Crystal & Symmetry & Case & Method & IP [eV] \\
\hline
ordered KPbAs$_{0.5}$Sb$_{0.5}$(11$\bar{2}$0) slab & P3m1 & slab thickness = 8.8 Å & rSCAN & 2.88 \\